Calculated properties

Q: What does r²SCAN give for Zn₉Ga₄Te₁₁ (Cm, No. 8)?
A: The formation energy is -0.47 eV/atom.

Task: estimate the HSE06 result for Ga4HfSn2GeO14 (P1).
Answer: formation energy -2.00 eV/atom

Q: What does r2SCAN+D4 give for Hf₃TeSe₅ (P31m, No. 157)?
A: The formation energy is -1.45 eV/atom.

Task: estimate the r²SCAN result for Ni₅O₄S (P6₃/mmc, No. 194).
Answer: formation energy -0.94 eV/atom